formula & space group & functional & remark & theoretical E$_g$ [eV] \\
\hline
Ta$_2$Zn$_4$N (tantalum zinc nitride) & I4$_1$22, No. 98 & r²SCAN & - & 0.00 \\
Ba$_2$NbMoO$_6$ (barium niobium molybdenum oxide) & P6$_3$/mmc, No. 194 & HSE06 & - & 1.21 \\
Y$_2$GaP$_3$ (yttrium gallium phosphide) & P3m1, No. 156 & r2SCAN+rVV10 & - & 0.00 \\
Y3In5S12 & P2/c & HSE06 & - & 1.19 \\
CaBe4CN2 & R-3m & HSE06 & - & 1.86 \\
CuF$_4$Fe$_2$O$_2$ & P4$_2$/mnm, No. 136 & r2SCAN+U+rVV10 & - & 2.22 \\
Ba$_4$Fe$_2$Mn$_2$Ni$_2$O$_{21}$Sm$_4$Zn$_2$ & P$\bar{4}$m2, No. 115 & HSE06 & 4f levels left out & 1.85 \\
Fe2Ge & Pbcm & r2SCAN+rVV10 & - & 0.00 \\
ordered Sr$_{1.5}$Ca$_{0.5}$H$_3$F & F$\bar{4}$3m, No. 216 & HSEsol & - & 2.97 \\
Ca$_4$TiAs$_4$ (calcium titanium arsenide) & P2$_1$2$_1$2$_1$, No. 19 & r²SCAN & - & 1.32 \\
Hf-Fe-Ni compound HfFeNi$_4$ & F$\bar{4}$3m, No. 216 & r²SCAN & - & 0.00 \\
MgMoCo & Pm & r²SCAN & - & 0.00 \\
ZnPdGa2Te5 & P63/mmc & r2SCAN+rVV10 & - & 0.00 \\
B$_2$BeO$_4$ & Pc, No. 7 & HSE06 & - & 10.38 \\
CaCdSe$_2$ (calcium cadmium selenide) & Pnma, No. 62 & r²SCAN & - & 1.85 \\
elpasolite BiBr$_6$Cs$_2$Na & - & HSEsol & - & 3.81 \\